Q: What does HSE06 on r2SCAN geometries give for a Zn atom (bonded to 5 O at 1.91 to 2.41 Å) in a-InGaZnO₄ cooled at a rate of 3 × 10¹² K/s (melt-quench model no. 8, without defects) (remark: such values missed their lab check; a learned potential made the glass)?
A: The ⁶⁷Zn quadrupolar coupling constant C_Q is 26.0 MHz.

Task: estimate the r2SCAN meta-GGA result for a Zn atom (neighbours O at 1.93, 1.94 and 2.12 Å; H at 1.64 Å; nearest metal Zn at 2.90 Å; 1.64 Å from the defect) at an O vacancy holding one H (charge +1; as H on metal; the missing O was bonded to 4 Zn; nearest metals Zn at 2.1 Å, Zn at 2.3 Å, Zn at 2.4 Å, Zn at 2.6 Å and Zn at 3.3 Å) in amorphous In-Ga-Zn-O (In:Ga:Zn = 1:1:4) (remark: such values missed their lab check; a learned potential made the glass; includes a lasting rearrangement of the glass).
Answer: ⁶⁷Zn quadrupolar coupling constant C_Q 21.9 MHz and asymmetry η_Q of the quadrupole coupling tensor 0.55

Q: What does LAK on r2SCAN geometries give for a Zn atom (bonded to 4 O; to 5 O without the defect; 3.66 Å from the defect) at an O vacancy holding one H (charge -1; as H on metal; the missing O was bonded to 1 In, 1 Ga and 2 Zn; nearest metals Zn at 1.9 Å, Ga at 1.9 Å, In at 2.2 Å, Zn at 2.3 Å and Zn at 3.4 Å) in amorphous In-Ga-Zn-O (In:Ga:Zn = 5:1:6) (remark: such values missed their lab check; a learned potential made the glass; it may ionize in a larger cell; metals trap two of the electrons, and in HSE06 such forms are almost never as stable as charge +1)?
A: The ⁶⁷Zn quadrupolar coupling constant C_Q is 16.8 MHz.

Task: estimate the HSE06 on r2SCAN geometries result for a Zn atom (bonded to 4 O at 1.89 to 2.03 Å) in amorphous In-Zn oxide (In:Zn = 1:3) (defect-free, quenched sample 4) (remark: such values missed their lab check; a learned potential made the glass).
Answer: ⁶⁷Zn quadrupolar coupling constant C_Q -19.0 MHz

Task: estimate the LAK on r2SCAN geometries result for a Zn atom (bonded to 4 O; 3.21 Å from the defect) at an O vacancy holding one H (charge -1; as H on metal; the missing O was bonded to 1 Ga and 2 Zn; nearest metals Ga at 1.8 Å, Zn at 2.0 Å, Zn at 2.6 Å, Zn at 3.2 Å and Zn at 3.7 Å) in amorphous In-Ga-Zn-O (In:Ga:Zn = 1:1:2) (remark: such values missed their lab check; a learned potential made the glass; it may ionize in a larger cell; metals trap two of the electrons, and in HSE06 such forms are almost never as stable as charge +1; includes a lasting rearrangement of the glass).
Answer: ⁶⁷Zn quadrupolar coupling constant C_Q 16.3 MHz

Task: estimate the LAK on r2SCAN geometries result for a Zn atom (with a share of the trapped electrons; neighbours O at 1.90, 1.94 and 1.97 Å; nearest metal Zn at 3.04 Å; 2.55 Å from the defect) at an O vacancy (charge 0; the missing O was bonded to 3 In and 1 Zn; nearest metals In at 2.0 Å, In at 2.4 Å, Zn at 2.6 Å, In at 2.8 Å and Zn at 3.4 Å) in indium zinc oxide (amorphous, 1 In per 1 Zn) (remark: such values missed their lab check; a learned potential made the glass).
Answer: ⁶⁷Zn quadrupolar coupling constant C_Q 45.6 MHz and asymmetry η_Q of the quadrupole coupling tensor 0.33

Q: What does r2SCAN with semicore states give for a Zn atom (bonded to 4 O at 1.92 to 2.05 Å) in gallium zinc oxide (amorphous, 1 Ga per 5 Zn) (melt-quench model no. 2, without defects) (remark: such values missed their lab check; a learned potential made the glass)?
A: The ⁶⁷Zn quadrupolar coupling constant C_Q is 22.4 MHz.

Task: estimate the LAK on r2SCAN geometries result for a Zn atom (bonded to 4 O; 3.16 Å from the defect) at interstitial H (charge -1; as H on metal; nearest metals In at 1.8 Å, In at 2.0 Å, Ga at 2.8 Å, In at 3.1 Å and Zn at 3.2 Å) in amorphous In-Ga-Zn-O (In:Ga:Zn = 2:2:1) (remark: such values missed their lab check; a learned potential made the glass; usually not the lowest form at this charge).
Answer: ⁶⁷Zn quadrupolar coupling constant C_Q 29.6 MHz

Q: What does LAK on r2SCAN geometries give for a Zn atom (bonded to 4 O; 2.63 Å from the defect) at interstitial H (charge -1; as a hydroxyl; nearest metals Zn at 2.5 Å, Ga at 2.5 Å, In at 2.6 Å, Zn at 2.6 Å and Zn at 2.9 Å) in amorphous In-Ga-Zn-O (In:Ga:Zn = 1:3:6) (remark: such values missed their lab check; a learned potential made the glass; metals trap two of the electrons, and in HSE06 such forms are almost never as stable as charge +1; includes a lasting rearrangement of the glass)?
A: The ⁶⁷Zn quadrupolar coupling constant C_Q is 20.5 MHz.

Task: estimate the HSE06 on r2SCAN geometries result for a Zn atom (bonded to 4 O at 1.91 to 2.03 Å) (the higher in coupling of 2 such) in amorphous In-Ga-Zn-O (In:Ga:Zn = 3:1:1) (melt-quench model no. 1, without defects) (remark: such values missed their lab check; a learned potential made the glass; the sign means little, as η is near 1).
Answer: ⁶⁷Zn quadrupolar coupling constant C_Q -16.2 MHz

Task: estimate the r2SCAN meta-GGA result for a Zn atom (bonded to 4 O at 1.92 to 2.06 Å) in amorphous In-Ga-Zn oxide (In:Ga:Zn = 4:2:3) (defect-free, quenched sample 3) (remark: such values missed their lab check; a learned potential made the glass).
Answer: ⁶⁷Zn quadrupolar coupling constant C_Q 19.2 MHz and asymmetry η_Q of the quadrupole coupling tensor 0.61

Q: What does HSE06 on r2SCAN geometries give for a Zn atom (bonded to 4 O; 2.89 Å from the defect) at interstitial H (charge +1; as a hydroxyl; nearest metals Zn at 2.5 Å, Zn at 2.5 Å, Zn at 2.7 Å, Zn at 2.9 Å and Zn at 3.2 Å) in amorphous Ga-Zn oxide (Ga:Zn = 1:2) (remark: such values missed their lab check; a learned potential made the glass; includes a lasting rearrangement of the glass)?
A: The ⁶⁷Zn quadrupolar coupling constant C_Q is 33.7 MHz.